Compound, Space group, Case, Functional, Remark, Result
cobalt disilicide, Fm-3m, Ti interstitial defect (Ti_i), RPBE + defect scattering theory, not checked against measurements, specific residual resistivity (dilute limit) 5.86 μΩ cm per at.%
titanium disilicide, Fddd, "argon displaced off-center from the titanium lattice site, with a the shortest axis and c the longest", RPBE + defect scattering theory, not checked against measurements; a host atom left its site as it relaxed, direction-averaged residual resistivity per atomic percent in the dilute limit 39.8 μΩ cm per at.%